Computed values

We ran r2SCAN meta-GGA on the (211) face of TiMnGa<sub>2</sub> in P4/mmm and found that its E<sub>vac</sub> − E<sub>F</sub> is 4.1 eV.